Calculated properties

## CoCr<sub>5</sub> [Cmmm], (100) surface plane, 5.9 Å thick
DFT (PBEsol) results
remark: doubtful
surface energy: 3.35 J/m2

## AgCu9 [C2/m], (100) surface, 8.1 Å film
r2SCAN meta-GGA results
surface energy: 1.80 J/m2

## Co<sub>2</sub>TaB<sub>4</sub> [Immm], (001) surface plane, 6.2 Å thick
r2SCAN meta-GGA results
surface energy: 2.80 J/m2

## CuAg<sub>4</sub> [R-3m], (0001) surface plane, 11.4 Å thick
r2SCAN meta-GGA results
surface energy: 0.87 J/m2

## ScSeS [P-1], (100) surface plane, 11.2 Å thick
HSE12 results
remark: doubtful: it includes the strain energy of another functional's geometry
surface energy: 0.68 J/m2

## Al<sub>2</sub>Ir<sub>2</sub>La [P4/nmm], (100) surface plane, 8.5 Å thick
DFT (PBEsol) results
surface energy: 1.67 J/m2

## Ga<sub>2</sub>V<sub>2</sub>Nb [C2/m], (001) surface plane, 4.8 Å thick
HSE03 results
remark: doubtful: it includes the strain energy of another functional's geometry
surface energy: 1.59 J/m2

## KLiCu2Cl4 (potassium lithium copper chloride) [I222], (100)-oriented surface, slab thickness = 12.7 Å
HSE06 hybrid DFT results
surface energy: 0.26 J/m2

## CoRhNb<sub>2</sub> [P4/mmm], (110) surface plane, 5.9 Å thick
PET-OMat-S (machine-learned potential) results
surface energy: 2.20 J/m2

## Au<sub>2</sub>Ta<sub>3</sub> [I4/mmm], (001) surface plane, 15.2 Å thick
PET-MAD-S 1.6 (machine-learned potential) results
surface energy: 1.55 J/m2

## CaPdCuGa2 [I-4m2], (100) surface, 4.2 Å film
r2SCAN+SOC results
surface energy: 1.05 J/m2

## FeTaTi<sub>2</sub> [P4/mmm], (110) surface plane, 8.4 Å thick
DFT (PBEsol) results
surface energy: 2.36 J/m2

## MoTa<sub>2</sub>Zr<sub>2</sub>C<sub>5</sub> [Imm2], (010) surface plane, 6.8 Å thick
HISS results
remark: doubtful: it includes the strain energy of another functional's geometry
surface energy: 1.60 J/m2

## WCa<sub>2</sub>O<sub>5</sub> [C2], (001) surface plane, 5.4 Å thick
DFT (PBEsol) results
surface energy: 0.66 J/m2

## Zn<sub>3</sub>Rh<sub>4</sub>Sb [I4/mmm], (100) surface plane, 10.8 Å thick
r2SCAN+D3(BJ) results
surface energy: 2.00 J/m2

## Al<sub>4</sub>ScY<sub>5</sub> [P4/mmm], (110) surface plane, 5.0 Å thick
r2SCAN meta-GGA results
surface energy: 1.12 J/m2

## Pt<sub>3</sub>YP [I4mm], (100) surface plane, 7.9 Å thick
PET-OMAD-S (machine-learned potential) results
surface energy: 1.51 J/m2

## Co2Al3 [R-3m], (10-11) surface, 4.7 Å film
DFT (PBEsol) results
surface energy: 1.75 J/m2

## ordered Sr<sub>0.5</sub>Ca<sub>1.5</sub>Zn [P4mm], (110) surface plane, 5.3 Å thick
HSE06 hybrid DFT results
remark: doubtful: it includes the strain energy of another functional's geometry
surface energy: 0.51 J/m2

## Pd<sub>2</sub>Pt<sub>4</sub>Nb [C2/m], (100) surface plane, 8.7 Å thick
HSE06 hybrid DFT results
remark: doubtful: it includes the strain energy of another functional's geometry
surface energy: 1.97 J/m2

## Al<sub>2</sub>GeO<sub>5</sub> [Cmcm], (001) surface plane, 4.7 Å thick
PBEsol+D3 results
remark: doubtful: it includes the strain energy of another functional's geometry
surface energy: 2.06 J/m2

## ScIn3GaN5 [Imm2], (100) surface, 6.9 Å film
r2SCAN meta-GGA results
remark: doubtful: the cells may differ in a second way, such as a distortion that only some of them made, so their differences needn't come from the stated change
surface energy: 1.47 J/m2

## NiCr<sub>2</sub>B<sub>2</sub> [Immm], (010) surface plane, 10.8 Å thick
r2SCAN meta-GGA results
surface energy: 3.50 J/m2

## Zn<sub>2</sub>Ag<sub>5</sub>Ba [Immm], (010) surface plane, 11.4 Å thick
DFT (PBEsol) results
surface energy: 0.86 J/m2

## PtPd6Au2 [C2/m], (001) surface, 15.8 Å film
r2SCAN+SOC results
surface energy: 1.63 J/m2

## In<sub>4</sub>ScY<sub>2</sub>La [R-3m], (10-10) surface plane, 7.6 Å thick
DFT (PBEsol) results
surface energy: 1.06 J/m2

## InCuNi<sub>2</sub> [I-4m2], (100) surface plane, 5.6 Å thick
DFT (PBEsol) results
surface energy: 1.76 J/m2

## ZnCdMg<sub>2</sub>O<sub>4</sub> [Cm], (010) surface plane, 6.7 Å thick
r2SCAN+rVV10 results
remark: doubtful: it includes the strain energy of another functional's geometry
surface energy: 1.33 J/m2

## V<sub>4</sub>N<sub>3</sub> [I4/mmm], (100) surface plane, 4.0 Å thick
DFT (PBEsol) results
surface energy: 1.46 J/m2

## InAgSe<sub>2</sub> [R-3m], (11-20) surface plane, 9.9 Å thick
HSE06 hybrid DFT results
remark: doubtful: it includes the strain energy of another functional's geometry
surface energy: 0.44 J/m2

## SnRh<sub>5</sub> [C2/m], (010) surface plane, 5.8 Å thick
DFT (PBEsol) results
surface energy: 2.26 J/m2

## Zr2Ta3C5 [I4/mmm], (001) surface, 11.3 Å film
DFT (PBEsol) results
surface energy: 1.77 J/m2